Simulation summary

We ran r2SCAN+SOC on WTiN (space group C2/m) and found that its density of states within about 0.2 eV of the Fermi level is 0.573 states/eV per atom. When α-NbPd3 (+1.8% shear strain between [110] and [001]) is calculated with r2SCAN meta-GGA, the density of states within about 0.2 eV of the Fermi level is 0.453 states/eV per atom, the mean Fermi velocity is 4.744 10⁵ m/s, the energy relative to the unstrained cell is 1.735 meV/atom and the shear stress is 2.026 GPa.